Calculations on an O atom (bonded to 4 In; 3.59 Å from the defect) at an O vacancy holding two H (charge +2; as one H on metal and a hydroxyl; the missing O was bonded to 1 In, 1 Ga and 2 Zn; nearest metals Ga at 1.9 Å, Zn at 2.1 Å, Zn at 2.5 Å, In at 2.6 Å and Ga at 3.5 Å) in a-InGaZnO$_{4}$ (cooling rate 3 K/ps) with LAK on r2SCAN geometries (remark: such values missed their lab check; a learned potential made the glass; includes a lasting rearrangement of the glass) yield a quadrupole coupling C_Q of ¹⁷O of 1.49 MHz.